Relaxed structures from a DFT study of the etch step (*O)3Si(CH3) + HCl(g) → (*O)3SiCl + CH4(g) (HCl replacing CH3) on α-cristobalite SiO2(101) with 4.9 single silanols per nm²

They can include metastable forms, forms that only their symmetry keeps from distorting, and reference structures, such as a clean host or a free molecule. Many lattices were held, and may come from another functional. Learned potentials proposed many of the starting structures, and made any amorphous part.

A slab (1 C, 1 Cl, 19 H, 63 O and 32 Si atoms), relaxed in r2SCAN+rVV10 with the first 40 atoms held:
116
Lattice="12.8567 0 0 -2.0524 12.6918 0 0 0 25" pbc="T T F"
H 7.08 2.814 6
H 3.353 5.987 6
H -0.375 9.16 6
H 8.755 12.333 6
H 1.73 0.184 6.474
H 10.859 3.357 6.474
H 7.132 6.53 6.474
H 3.405 9.703 6.474
O 5.86 1.102 7.332
O 2.133 4.275 7.332
O 11.262 7.448 7.332
O 7.535 10.621 7.332
Si 6.589 2.542 7.355
Si 2.862 5.715 7.355
Si -0.866 8.888 7.355
Si 8.264 12.061 7.355
Si 2.254 0.295 7.843
O 9.267 0.518 7.774
Si 11.383 3.467 7.843
O 5.539 3.691 7.774
Si 7.656 6.64 7.843
O 1.812 6.864 7.774
Si 3.929 9.813 7.843
O 10.941 10.037 7.774
O 0 2.816 7.898
O 9.129 5.989 7.898
O 5.402 9.162 7.898
O 1.675 12.335 7.898
Si 5.232 0.017 8.345
O 2.383 1.84 8.29
Si 1.505 3.19 8.345
O 11.512 5.013 8.29
Si 10.634 6.363 8.345
O 7.785 8.186 8.29
Si 6.907 9.536 8.345
O 4.058 11.358 8.29
O 7.806 2.577 8.414
O 4.078 5.75 8.414
O 0.351 8.923 8.414
O 9.481 12.096 8.414
Si 9.109 1.722 8.848
O 10.409 2.68 8.863
Si 5.379 4.892 8.852
O 6.679 5.851 8.865
Si 1.65 8.065 8.851
O 2.954 9.02 8.869
Si 10.777 11.238 8.852
O -0.772 12.189 8.867
O 5.258 0.625 9.84
O 1.536 3.839 9.821
O 10.669 7.02 9.816
O 6.897 10.167 9.833
O 8.943 1.148 10.345
O 5.195 4.308 10.349
O 1.448 7.476 10.343
O 10.545 10.668 10.345
O 0.131 2.137 11.23
O 9.167 5.374 11.195
Si 9.978 6.774 11.246
Si 4.609 0.413 11.3
Si 0.874 3.576 11.263
O 5.446 8.561 11.321
Si 6.25 9.972 11.297
O 1.727 11.712 11.317
O 3.602 1.645 11.597
O -0.171 4.761 11.599
O 8.969 7.987 11.579
O 5.266 11.195 11.657
Si 9.433 1.403 11.869
Si 5.677 4.528 11.88
Si 1.911 7.677 11.88
Si 11.057 10.847 11.871
O -0.333 10.198 12.029
O 10.895 0.773 12.133
O 7.15 3.923 12.136
O 3.384 7.056 12.12
O 9.568 2.978 12.205
O 5.791 6.104 12.228
Si 8.696 4.327 12.346
O 2.042 9.241 12.259
O -1.655 12.407 12.272
O 5.757 0.439 12.436
Si 12.45 1.112 12.375
O 2.036 3.623 12.39
O 11.13 6.76 12.382
Si 4.921 7.451 12.375
O 7.435 9.973 12.4
Si 1.191 10.61 12.375
Si 3.359 2.76 12.746
Si -0.41 5.89 12.739
Si 8.741 9.088 12.747
O 8.364 0.68 12.828
O 4.626 3.763 12.844
O 0.86 6.888 12.824
O 10.023 10.07 12.846
Si 5.069 12.324 12.827
O -0.168 1.806 13.832
O 8.932 5.02 13.804
O 5.059 8.039 13.901
O 1.37 11.261 13.856
H 9.841 4.976 14.139
H 0.742 1.772 14.162
O 3.003 2.035 14.162
O -0.769 5.174 14.157
H 5.956 8.188 14.235
O 8.379 8.346 14.151
H 3.434 1.192 14.35
H -0.394 4.3 14.321
H 8.719 7.452 14.282
H 4.127 10.852 14.546
C 4.939 11.58 14.495
H 1.593 10.632 14.559
H 5.873 11.074 14.759
H 3.656 8.424 14.922
H 4.752 12.35 15.248
Cl 2.585 8.664 15.641
